Calculated properties

Task: estimate the r²SCAN result for Sr4Pd4Al (space group P42/n).
Answer: color coordinate L* 77, a* (CIELAB colour) 4, b* 10 and colour coordinate C* (CIELAB) 11

Q: What does r2SCAN+rVV10 give for GaBi (gallium bismide) (space group Cmcm)?
A: The Fermi-level density of states is 0.45 per eV per atom.

Q: What does r²SCAN give for the cobalt silicide Co5Si (space group Cmmm)?
A: The μ_0M_s is 1.47 T and the P(E_F) is -43 %.

Task: estimate the r2SCAN shifted to the HSE06 gap result for Gd2SiO4(CO3) (space group P-1).
Answer: direct absorption onset at α = 1 μm⁻¹ 6.90 eV, calculated onset–gap separation (E_onset − E_gap) 0.13 eV, direct absorption onset at α = 10 μm⁻¹ 7.53 eV, direct optical absorption coefficient α at λ = 589 nm 0.00 per μm and ideal solar cell efficiency η (thickness L = 0.5 μm, direct absorption) 0.0 %

Q: What does r2SCAN+rVV10 give for LaYCl6 (space group R-3)?
A: The heat of formation is -2.70 eV atom⁻¹.

Q: What does r2SCAN+rVV10 give for CsBaP3 (space group C2/m)?
A: The energy separation ΔE to the next valence band is 1.08 eV.

Task: estimate the r²SCAN result for the strontium ruthenium iridium arsenide SrRuIrAs2 (space group I-4m2).
Answer: heat of formation -0.77 eV atom⁻¹

Q: What does r²SCAN give for the scandium zirconium arsenide ScZrAs2 (space group R-3m)?
A: The shear modulus μ is 66.2 GPa, the Young's modulus is 165 GPa, the Poisson's ratio is 0.25, the density is 5.84 g/cm3, the bulk modulus (K) is 108 GPa and the A^U is 0.88.

Q: What does r2SCAN + SOC give for SbSeCl (space group Pnma)?
A: The spin-splitting energy ΔE (VB) is 0.00 meV, the valence-band linear Rashba/Dresselhaus spin-splitting coefficient is 0.00 eV Å, the spin splitting Δ_CB is 0.00 meV and the linear spin-splitting coefficient of the conduction band is 0.00 eV Å.

Task: estimate the r2SCAN+rVV10 shifted to the HSE06 gap result for CrC3N3H6S6 (space group R-3).
Answer: direct absorption onset at α = 1 μm⁻¹ 3.55 eV, calculated onset–gap separation (E_onset − E_gap) 0.04 eV, direct absorption onset at α = 10 μm⁻¹ 3.84 eV, direct optical absorption coefficient α at λ = 589 nm 0.00 per μm and ideal solar cell efficiency η (thickness L = 0.5 μm, direct absorption) 1.1 %

Task: estimate the HSE06 result for C8H8Cu2N8 (space group P21/c).
Answer: calculated smallest direct gap 4.22 eV and bandgap calculated with spin–orbit coupling (SOC) 4.07 eV

Task: estimate the r²SCAN result for intermetallic Mg3Ni8Sn (space group R3m).
Answer: unscreened plasma energy of the conduction electrons 3.92 eV, position of the lowest plasmon resonance 13.37 eV, plasmonic quality factor −ε_1/ε_2 at 633 nm 0.68, absorptance averaged over the solar spectrum in the opaque limit 33 %, luminous transmittance T_lum for a 10 nm thin film 30 % and width of the photon-energy range with hyperbolic dispersion 0.00 eV